Task: estimate the DFT (r2SCAN) result for CaPdAgAu intermetallic [I4̄m2].
Answer: colour CIELAB (L*) 76, colour CIELAB (a*) 5, colour CIELAB (b*) 6 and colour CIELAB (C*) 8

Q: What does r2SCAN+rVV10 give for Rb₂TiSeS₂ [Cmcm]?
A: The electron effective mass is 1.10 m_e.